Computed values

WC predicts that HfZrMoZn (P4mm) (remark: doubtful: it includes the strain energy of another functional's geometry) has a formation enthalpy of -0.19 eV/atom.
r2SCAN gives ordered AgAl0.25Ga0.75Te2 (Cm) a formation enthalpy of -0.30 eV/atom.